Simulation summary

PBEsol predicts that Hf$_{2}$NiW in #123 (constrained to the Ti$_{2}$WNi lattice) has a D(E) averaged from about 0.2 eV below to about 0.2 eV above E$_{F}$ of 0.757 states/eV per atom and an average v$_{F}$ of 4.045 10⁵ m/s.